Sr2CePaO6 in P21/c by HSE06 => computed direct gap E_g^dir 2.97 eV
Na6MgF8 in Fm-3m by HSE06 => computed direct gap E_g^dir 8.74 eV, computed band gap with SOC 8.72 eV
Rb3Li3As2 in R-3m by HSE06 => computed direct gap E_g^dir 1.83 eV, computed band gap with SOC 1.51 eV
MgSnP2O7 in P21/c by HSE06 => computed direct gap E_g^dir 4.87 eV, computed band gap with SOC 4.73 eV, computed lowest direct bandgap including spin-orbit interaction 4.84 eV
Sr3NbO6 in P21/c by HSE06 => computed direct gap E_g^dir 0.36 eV
Ni2Al2Se5 in P-3m1 by HSE06 => computed direct gap E_g^dir 2.16 eV
Sr4SeS3 in Pm-3m by HSE06 => computed direct gap E_g^dir 3.33 eV, computed band gap with SOC 3.27 eV
Fr2YbAgBr6 in Fm-3m by HSE06 => computed direct gap E_g^dir 2.04 eV
stannite-type Cu2ZnGeTe4 by HSE06 => computed direct gap E_g^dir 0.53 eV, computed band gap with SOC 0.17 eV, computed lowest direct bandgap including spin-orbit interaction 0.29 eV
C4H8CdCl2N8 in P21/c by r2SCAN+rVV10 => computed direct gap E_g^dir 4.55 eV
Cs3LiPa2Se6 in C2/m by HSE06 => computed direct gap E_g^dir 2.23 eV
Rb2BaHg2Se4 in C2/m by HSE06 => computed direct gap E_g^dir 1.68 eV, computed band gap with SOC 1.58 eV, computed lowest direct bandgap including spin-orbit interaction 1.58 eV
NaBiP4O12 in P21/c by HSE06 => computed direct gap E_g^dir 6.30 eV, computed band gap with SOC 5.36 eV, computed lowest direct bandgap including spin-orbit interaction 5.38 eV
Tl3RuBr7 in P1 by HSE06 => computed direct gap E_g^dir 1.44 eV
AgZnF3 in Pm-3m by HSE06 => computed direct gap E_g^dir 4.57 eV, computed band gap with SOC 3.81 eV
RbLiHgS2 in I-4m2 by HSE06 => computed direct gap E_g^dir 2.08 eV, computed band gap with SOC 2.07 eV, computed lowest direct bandgap including spin-orbit interaction 2.07 eV